CoNi₅Rh₂ in I4/mmm was studied in r²SCAN, where its enthalpy of formation equals 0.03 eV atom⁻¹. CaLaY in I4mm was studied in r²SCAN, where its enthalpy of formation equals 0.06 eV atom⁻¹. Ca3Si in Pnma was studied in r²SCAN, where its enthalpy of formation equals -0.34 eV atom⁻¹. Mo₄Al₃ in I4/mmm was studied in r²SCAN, where its enthalpy of formation equals -0.23 eV atom⁻¹.